Ni3CuAl4 (Pmmm) by LDA (VWN) → DOS within ~0.4 eV of E_F 0.333 states/eV per atom
monoclinic intermetallic TiNb₁₀ (C2/m, monoclinic) by HISS → DOS within ~0.4 eV of E_F 1.169 states/eV per atom
rhombohedral iridium telluride Ir₃Te₈ (R3̄, rhombohedral) by PBEsol → DOS within ~0.4 eV of E_F 0.325 states/eV per atom
tetragonal intermetallic Ti₆RuCu₅ (P4mm, tetragonal) by LDA → DOS within ~0.4 eV of E_F 0.734 states/eV per atom
monoclinic intermetallic Ag₅Cu₃ (Cm, monoclinic), neutral vacancy on the Ag sublattice (site 2 of 4), 32-atom simulation cell by HSE06 → DOS within ~0.4 eV of E_F 0.231 states/eV per atom
tetragonal manganese iron silicide MnFeSi₂ (P4/mmm, tetragonal) by HSE12s → DOS within ~0.4 eV of E_F 0.413 states/eV per atom
monoclinic intermetallic FeCo₃PtNi₃ (P2/m, monoclinic) by PBEsol → DOS within ~0.4 eV of E_F 1.111 states/eV per atom, spin polarization around the Fermi energy -54.20 %, max. atomic spin moment m_s 2.720 μ_B
tetragonal intermetallic Ca₂ZrPd₉ (P4/mmm, tetragonal), neutral vacancy on the Ca sublattice, 24-atom simulation cell by HSE06 → DOS within ~0.4 eV of E_F 0.467 states/eV per atom
rhombohedral intermetallic Y₂CrFe (R3m, rhombohedral) by mBEEF → DOS within ~0.4 eV of E_F 1.025 states/eV per atom
orthorhombic titanium indium oxide Ti₃InO (Cmcm, orthorhombic), neutral vacancy on the In sublattice, 30-atom simulation cell by vdW-DF2 → DOS within ~0.4 eV of E_F 0.773 states/eV per atom
triclinic rhodium manganese selenide RhMnSe₄ (P1̄, triclinic) by r2SCAN+rVV10 → DOS within ~0.4 eV of E_F 0.449 states/eV per atom, spin polarization around the Fermi energy 10.34 %, max. atomic spin moment m_s 3.273 μ_B
cubic intermetallic ScNiZn₃ (Pm3̄m, cubic) by mTASK → DOS within ~0.4 eV of E_F 0.471 states/eV per atom
tetragonal intermetallic Mo₆PtAl (P4̄m2, tetragonal), neutral interstitial O, 32-atom simulation cell by optB88-vdW → DOS within ~0.4 eV of E_F 0.672 states/eV per atom
trigonal intermetallic Pt₅Cu₇ (P3m1, trigonal) by HSE12s → DOS within ~0.4 eV of E_F 0.328 states/eV per atom
cubic niobium oxide NbO (Pm3̄m, cubic) by WC → DOS within ~0.4 eV of E_F 0.405 states/eV per atom
hexagonal titanium niobium aluminum nitride TiNbAlN (P6̄m2, hexagonal), neutral vacancy on the Al sublattice (next to 6 Al and 6 Nb), 32-atom simulation cell by HSE06 → DOS within ~0.4 eV of E_F 0.369 states/eV per atom
trigonal C4 Mo1 Nb1 Si2 (P3m1, trigonal), P on the Si site (site 1 of 2), 1 in every 8 substituted by rev-vdW-DF2 → DOS within ~0.4 eV of E_F 0.459 states/eV per atom
orthorhombic intermetallic WMo₁₁ (Immm, orthorhombic), neutral vacancy on the Mo sublattice (site 5 of 5), 24-atom simulation cell by mBEEF → DOS within ~0.4 eV of E_F 0.654 states/eV per atom
monoclinic calcium lanthanum iron oxide CaLa₃Fe₄O₁₂ (Pm, monoclinic), neutral vacancy on the O sublattice (site 1 of 8), 40-atom simulation cell by r2SCAN → DOS within ~0.4 eV of E_F 0.240 states/eV per atom, spin polarization around the Fermi energy -21.24 %, M_tot per cell 37.41 μ_B, max. atomic spin moment m_s 3.957 μ_B
triclinic ordered Hf₀.₅Ti₂.₅N₂ (P1̄, triclinic), C on the N site (next to 1 Hf and 5 Ti), 1 in every 12 substituted by GAM → DOS within ~0.4 eV of E_F 0.541 states/eV per atom
monoclinic S4 Sb1 Sc6 (P2₁/m, monoclinic), Bi on the Sb site, 1 in every 4 substituted by PBEsol → DOS within ~0.4 eV of E_F 0.594 states/eV per atom
cubic intermetallic Mo₁₅Co (Pm3̄m, cubic), neutral vacancy on the Mo sublattice (site 1 of 4), 32-atom simulation cell by r2SCAN → DOS within ~0.4 eV of E_F 0.721 states/eV per atom, spin polarization around the Fermi energy 5.36 %, M_tot per cell 4.415 μ_B, max. atomic spin moment m_s 1.824 μ_B
IrGe4 (P3121), Mg substituting for Ge (site 2 of 3), 1 in 24 by AM05 → DOS within ~0.4 eV of E_F 0.284 states/eV per atom
hexagonal intermetallic PdPtSn (P6̄2m, hexagonal) by PBEsol (remark: doubtful) → DOS within ~0.4 eV of E_F 0.317 states/eV per atom
Hf8Co4SnSb3 (Cm) by r2SCAN+rVV10 → DOS within ~0.4 eV of E_F 0.621 states/eV per atom, ΔE_mix vs. P21/m Hf₂CoSn and P21/m Hf₂CoSb 0.317 meV/atom
211 MAX phase Nb₂AlC, Pt on the Al site, 1 in every 8 substituted by r2SCAN → DOS within ~0.4 eV of E_F 0.398 states/eV per atom
trigonal As1 C1 Nb1 Ta1 (P3̄m1, trigonal), Ge on the As site, 1 in every 8 substituted by r2SCAN → DOS within ~0.4 eV of E_F 0.308 states/eV per atom
D019 WIr3 (P63/mmc), Sb substituting for W, 16.7% Sb by HSE06 → DOS within ~0.4 eV of E_F 0.413 states/eV per atom
tetragonal intermetallic MgVPd₁₄ (P4/mmm, tetragonal) by PBEsol → DOS within ~0.4 eV of E_F 1.181 states/eV per atom, spin polarization around the Fermi energy 4.64 %, max. atomic spin moment m_s 0.444 μ_B
NbSi2 (P3112), neutral N interstitial, 27-atom cell by r2SCAN → DOS within ~0.4 eV of E_F 0.277 states/eV per atom
trigonal ordered Hf₀.₅Ti₁.₅Al (P3̄m1, trigonal), Ta on the Hf site, 1 in every 6 substituted by LDA → DOS within ~0.4 eV of E_F 1.000 states/eV per atom
hexagonal C2 In1 S1 Sc4 (P6̄m2, hexagonal) by MS-PBEl → DOS within ~0.4 eV of E_F 0.283 states/eV per atom